First-principles data

When an O atom (bonded to 1 In, 1 Ga and 1 Zn; 2.93 Å from the defect) at an O vacancy holding two H (charge +2; as one H on metal and a hydroxyl; the missing O was bonded to 3 In; nearest metals In at 2.0 Å, In at 2.1 Å, In at 2.3 Å, Zn at 3.1 Å and In at 3.2 Å) in amorphous InGaZnO4 is calculated with HSE06 on r2SCAN geometries (remark: such values missed their lab check; a learned potential made the glass), the oxygen-17 quadrupolar coupling C_Q is 4.10 MHz.